Simulation summary

r2SCAN-D4//ωB97X-D3(BJ) run on gaseous HfMeF, name: fluoro(methyl)hafnium (remark: the spin-orbit correction may lower a closed shell slightly too much) finished: relative electronic energy of the triplet (singlet = 0) = 0.31 eV
r2SCAN-D4//ωB97X-D3(BJ) run on gaseous IrClBr3⁺, singlet, cation of: tribromochloroiridium finished: relative electronic energy of the triplet (singlet = 0) = 0.42 eV
PBE0-D3(BJ)//ωB97X-D3(BJ) run on gaseous AlO2⁺, singlet, rearranged, cation of: aluminium dioxide (remark: a ground state's spin is unsure) finished: relative electronic energy of the triplet (singlet = 0) = 0.18 eV
ωB97M-V//ωB97X-D3(BJ) run on gaseous Pt(OH)⁻, singlet, anion of: hydroxoplatinum finished: relative electronic energy of the triplet (singlet = 0) = 0.44 eV
r2SCAN-D4//ωB97X-D3(BJ) run on gaseous Ru(NMe2)3⁻, singlet, anion of: tris(dimethylamido)ruthenium finished: relative electronic energy of the triplet (singlet = 0) = 0.67 eV
PBE0-D3(BJ)//ωB97X-D3(BJ) run on gaseous Rh(thd), name: (2,2,6,6-tetramethyl-3,5-heptanedionato)rhodium (remark: a ground state's spin is unsure) finished: relative electronic energy of the triplet (singlet = 0) = 0.05 eV
PBE0-D3(BJ)//ωB97X-D3(BJ) run on gaseous Nb(NtBu)F2⁻, singlet, anion of: (tert-butylimido)difluoroniobium finished: relative electronic energy of the triplet (singlet = 0) = 0.14 eV
PBE0-D3(BJ)//ωB97X-D3(BJ) run on gaseous Rh(Me-amd), name: (N,N'-dimethylacetamidinato)rhodium (remark: a ground state's spin is unsure) finished: relative electronic energy of the triplet (singlet = 0) = 0.04 eV
B2GP-PLYP-D3(BJ)//ωB97X-D3(BJ) run on gaseous Rh(CNMe)⁻, singlet, anion of: (methyl isocyanide)rhodium finished: relative electronic energy of the triplet (singlet = 0) = 1.09 eV
r2SCAN-D4//ωB97X-D3(BJ) run on gaseous IrOCl4⁺, singlet, rearranged, cation of: tetrachlorooxoiridium finished: relative electronic energy of the triplet (singlet = 0) = 0.01 eV
ωB97M-V//ωB97X-D3(BJ) run on gaseous La(SH), name: (sulfanyl)lanthanum (remark: spin-contaminated) finished: relative electronic energy of the triplet (singlet = 0) = 0.22 eV
ωB97M-V//ωB97X-D3(BJ) run on gaseous ZrCpF2⁻, singlet, anion of: (cyclopentadienyl)difluorozirconium finished: relative electronic energy of the triplet (singlet = 0) = 0.30 eV
r2SCAN-D4//ωB97X-D3(BJ) run on gaseous TeOBr⁻, singlet, anion of: bromooxotellurium (remark: a ground state's spin is unsure) finished: relative electronic energy of the triplet (singlet = 0) = -0.09 eV
r2SCAN-D4//ωB97X-D3(BJ) run on gaseous HfCp(OMe), name: (cyclopentadienyl)(methoxo)hafnium finished: relative electronic energy of the triplet (singlet = 0) = 0.03 eV
r2SCAN-D4//ωB97X-D3(BJ) run on gaseous Hf(NEt2)⁺, singlet, cation of: (diethylamido)hafnium finished: relative electronic energy of the triplet (singlet = 0) = 0.17 eV
ωB97M-V//ωB97X-D3(BJ) run on gaseous WOF2, name: difluorooxotungsten finished: relative electronic energy of the triplet (singlet = 0) = 0.28 eV
r2SCAN-D4//ωB97X-D3(BJ) run on gaseous AsF2⁻, singlet, anion of: arsenic difluoride finished: relative electronic energy of the triplet (singlet = 0) = 0.22 eV
ωB97M-V//ωB97X-D3(BJ) run on gaseous La(OMe), name: methoxolanthanum finished: relative electronic energy of the triplet (singlet = 0) = 0.40 eV
B2GP-PLYP-D3(BJ)//ωB97X-D3(BJ) run on gaseous BH(NH3), name: amminehydridoboron (remark: a ground state's spin is unsure) finished: relative electronic energy of the triplet (singlet = 0) = 0.19 eV
r2SCAN-D4//ωB97X-D3(BJ) run on gaseous Mo(allyl)3⁺, singlet, cation of: tris(allyl)molybdenum (remark: a ground state's spin is unsure) finished: relative electronic energy of the triplet (singlet = 0) = 0.05 eV
r2SCAN-D4//ωB97X-D3(BJ) run on gaseous MoBr(CO)4⁺, singlet, cation of: bromotetracarbonylmolybdenum (remark: a ground state's spin is unsure) finished: relative electronic energy of the triplet (singlet = 0) = 0.28 eV
r2SCAN-D4//ωB97X-D3(BJ) run on gaseous TaCl3(OtBu)⁻, singlet, anion of: (tert-butoxo)trichlorotantalum finished: relative electronic energy of the triplet (singlet = 0) = 0.17 eV
r2SCAN-D4//ωB97X-D3(BJ) run on gaseous Pd(O2CH)⁻, singlet, rearranged, anion of: (formato)palladium finished: relative electronic energy of the triplet (singlet = 0) = 0.42 eV
r2SCAN-D4//ωB97X-D3(BJ) run on gaseous Rh(NH2)2⁺, singlet, cation of: diamidorhodium (remark: a ground state's spin is unsure) finished: relative electronic energy of the triplet (singlet = 0) = -0.02 eV, singlet → quintet electronic energy change ΔE = 0.38 eV